Q: What does CCSD(T)//ωB97X-D3(BJ) give for the gas-phase dissociative ionization e⁻ + W(CO)(PH3) → W(PH3) + CO⁺ + 2 e⁻ (remark: not checked against measurements; a ground state's spin is unsure)?
A: The thermochemical threshold at 0 K is 15.58 eV.

Task: estimate the PBEsol ΔSCF on r2SCAN geometries result for an O atom (bonded to 2 Si at 1.62 Å with an angle of 128°; 4.3 Å into the amorphous SiO2 from the electrode's outer plane) in a stack of amorphous HfO2 and amorphous SiO2 between TiN(001) electrodes with 1.7 more O per nm² (remark: atoms' shifts narrowly missed their lab check; one small model of the interface; the shift's zero is unsure by a few tenths of an eV; includes this model's interface dipole).
Answer: oxygen 1s binding energy minus its average over the amorphous HfO<sub>2</sub> region 3 to 5.5 Å away from the metal 1.12 eV, O 1s BE shift excluding final-state screening, referenced to the mean line of the amorphous HfO<sub>2</sub> region 3 to 5.5 Å from the metal -0.25 eV and ΔBE(O 1s) from final-state screening (vs. a-HfO<sub>2</sub> average at 3–5.5 Å from the metal) 1.37 eV

Task: estimate the HSE06 on r2SCAN geometries result for a Ga atom (bonded to 4 O at 1.81 to 1.99 Å) in a-GaZnO (Ga:Zn = 1:2) (defect-free, quenched sample 2) (remark: such values missed their lab check; a learned potential made the glass).
Answer: C_Q(⁷¹Ga) 28.7 MHz

Q: What does PBEsol ΔSCF on r2SCAN+rVV10 geometries give for a Cl atom (bonded to Ti of the surface) of the adsorbed product of the step HfCl4 → HfCl3* + Cl* on bare (100) face of TiN (coverage 0.86 per nm²) (remark: not checked against measurements; the program warned about the relaxation's electronic state; the product may have lower forms)?
A: The BE(Cl 2p3/2) + Φ(adsorbate-free surface) − BE(Cl 2p3/2, Cl bonded to Hf in HfCl<sub>4</sub> gas) is -5.21 eV.

Q: What does ωB97M(2)//PBE0-D3(BJ) give for the gas-phase reaction Zr(OiPr)4 + H2O → Zr(OH)(OiPr)3 + iPrOH (remark: not checked against measurements; a structure keeps a stray imaginary mode)?
A: The reaction enthalpy change, ΔH<sub>rxn</sub> (298 K) is 14.1 kJ mol⁻¹.

Q: What does ωB97M-V//r2SCAN+rVV10 give for AlMe2Cl adsorbed on hydroxylated anatase TiO2(001), with 4.7 terminal OH per nm² (coverage 0.78 per nm², intact) (remark: not checked against measurements; the real surface's reconstruction is left out; counts from the monomer, though the vapour can be largely dimers; at best metastable, as a reacted form is lower in r2SCAN+rVV10)?
A: The ΔE<sub>ads</sub> (negative means binding) is -1.64 eV.

Task: estimate the r2SCAN+rVV10 result for hexafluorobutadiene adsorbed on bare Si(100), with buckled dimers (p(2×2)) (coverage 0.85 per nm², intact).
Answer: minimum C-Si distance between adsorbate C and surface Si 1.97 Å, largest-magnitude change in C-C bond length on adsorption (signed) 0.237 Å and largest change in C-F bond length on adsorption 0.081 Å

Q: What does transition-state theory on rev-vdW-DF2//r2SCAN+rVV10 give for the reaction H* + H* → H2(g) (recombinative desorption) at neighbouring atoms of two dimers in one row (Si-H and Si-H) on otherwise clean Si(001)-2×1, with one As atom just under the site (2.36 nm² cell) (remark: r2SCAN+rVV10 missed its lab check on barriers; a bare dimer is flat rather than buckled in some state; its electronic state is in doubt; the path was followed in a higher electronic state)?
A: The lg(k/s⁻¹) at 400 °C is -3.0, the lg(k/s⁻¹) at 600 °C is 0.9, the lg(k/s⁻¹) at 800 °C is 3.4 and the lg(k/s⁻¹) at 1000 °C is 5.1.

Q: What does B2GP-PLYP-D3(BJ)//ωB97X-D3(BJ) give for the gas-phase dissociation MnCp(OH) → MnCp + OH (remark: not checked against measurements)?
A: The BDE at 0 K is 4.15 eV.

Q: What does DFT (r2SCAN) give for aluminum at the coincidence-lattice interface of copper (111) with the nitrogen-terminated (0001) face of WC-type TaN (one solute atom per 0.66 nm², matched at 4:3 surface cells, rotated by 30°, TaN strained by -0.6% and -0.6%) (remark: this method missed its lab check; an idealized interface, with no sites tried inside the TaN; the fracture surfaces are metastable)?
A: The Rice-Wang ΔW<sub>sep</sub> per solute, solute retained on the cleaved Cu surface (< 0 embrittling) is 0.49 eV and the segregation-induced change in ideal work of fracture per unit area, solute ending up on the Cu fracture surface is 0.12 J/m2.

Task: estimate the r2SCAN+rVV10 result for the etch step (*O)3SiH + HCl(g) → (*O)3SiCl + H2(g) (HCl replacing H) on α-cristobalite SiO2(101) with 4.9 Si-H per nm² (1.63 nm² cell) (remark: charges from the smooth valence density).
Answer: QTAIM charge of the reacting Si atom in the transition state 3.16 e and QTAIM charge of the reacting Cl atom in the transition state -0.61 e

Task: estimate the r2SCAN + transition-state theory with r2SCAN vibrations result for the silicon vacancy on the Si/Ti-terminated (001) face of TiSi in the FeB structure (ideal cut, lowest-energy termination) (remark: this method missed its lab check on pure metals' adatoms; may include the magnetism of the slab's underside; uses lower magnetic states in which it wasn't relaxed; this ideal face wouldn't be stable in equilibrium).
Answer: log10[D<sub>d</sub> (cm²/s)] along [010] at T = 300 °C -19.7, log10 of the surface mass-transport diffusivity δD (cm³/s) at 100 °C along [010], stoichiometric crystal -57.1, log10 of the surface mass-transport diffusivity δD (cm³/s) at 300 °C along [010], stoichiometric crystal -40.1 and log10 of the surface mass-transport diffusivity δD (cm³/s) at 400 °C along [010], stoichiometric crystal -35.4

Q: What does HSE06 on r2SCAN geometries give for an In atom (bonded to 6 O; 3.54 Å from the defect) at an O vacancy (charge 0; the missing O was bonded to 1 In and 2 Ga; nearest metals Ga at 2.0 Å, In at 2.0 Å, Ga at 2.7 Å, Ga at 3.2 Å and In at 3.5 Å) in a-InGaO (In:Ga = 3:1) (remark: such values missed their lab check, which had only other elements; a learned potential made the glass)?
A: The quadrupole coupling constant C_Q of ¹¹⁵In is 198 MHz.

Q: What does ωB97M-V//r2SCAN+rVV10 give for C<sub>2</sub>F<sub>4</sub> on the hydroxylated (0001) face of alpha-phase Al<sub>2</sub>O<sub>3</sub> bearing 15.3 bridging OH nm⁻² (coverage 0.73 per nm², intact) (remark: not checked against measurements)?
A: The ΔE<sub>ads</sub> (negative means binding) is -0.47 eV.

Task: estimate the RPBE//r2SCAN+rVV10 result for the etch step *NbOCl + *Cl → NbOCl2(g) (the Nb is an adatom, and takes Cl from the terrace) on Nb(110) bearing 4.9 terrace Cl per nm² (1.23 nm² cell) (remark: not checked against measurements; the open-shell product is less sure; the saddle may be that of another motion).
Answer: overall activation energy with desorption included, taken as the largest climb from any state to a later one 2.75 eV

Task: estimate the DFT (r2SCAN) result for the bound vacancy–helium pair in Ir (Fm-3m) (He next to 12 Ir).
Answer: shortest He-Ir interatomic distance 2.71 Å and d(He–V_Ir) with the vacancy at the nearest ideal Ir site 0.00 Å